DFT results

According to DFT (r2SCAN), the (110) facet of ZrGeO4 (space group I4_1/amd, No. 141) (9.5-Å-thick slab) has a specific surface energy of 1.28 J m-2.
According to DFT (PBEsol), the (101) facet of MgBaPF (space group P4/nmm, No. 129) (7.8-Å-thick slab) has a specific surface energy of 0.74 J m-2.
At the hybrid DFT (HSE06) level, the (110) facet of BiAu (space group Fm-3m, No. 225) (10.3-Å-thick slab) (remark: doubtful: it includes the strain energy of another functional's geometry) shows a specific surface energy of 0.55 J m-2.
At the hybrid DFT (HSE06) level, the (110) facet of Ga6NiLa2 (space group Fm-3m, No. 225) (6.2-Å-thick slab) (remark: doubtful: it includes the strain energy of another functional's geometry) shows a specific surface energy of 1.13 J m-2.